First-principles data

- Li2AuSb (F-43m): r2SCAN+rVV10 density 7.96 g/cm³, energy above competing phases 1 meV/atom, cohesive energy 3.02 eV/atom, states at Fermi level 0.05 per eV per atom
- CdZr2Ti2N3 (P63/mmc), spin polarisation off: r²SCAN density 6.76 g/cm³, cohesive energy 6.03 eV/atom, states at Fermi level 0.461 per eV per atom
- UMg16Al12 (I-43m): r²SCAN density 2.74 g/cm³, energy above competing phases 10 meV/atom, cohesive energy 2.66 eV/atom, states at Fermi level 0.39 per eV per atom
- AgInTe2 (P-4m2): r2SCAN+rVV10 density 5.94 g/cm³, energy above competing phases 10 meV/atom, cohesive energy 3.02 eV/atom [experiment: AgInTe2 (I-42d): cohesive energy = 2.68 eV per atom (heat of atomization); AgInTe2 (chalcopyrite, I-42d): density = 6.12 g/cm³ (X-ray)]